Simulation summary

Q: What does ωB97X-D3(BJ) give for gaseous MnCp(CO)(PF3)⁺ (quartet, cation of: carbonyl(cyclopentadienyl)(trifluorophosphine)manganese) (remark: a ground state's spin is unsure)?
A: The Hirshfeld spin population on the carbonyl ligand is 0.04 and the Hirshfeld spin population on the trifluorophosphine ligand is 0.04.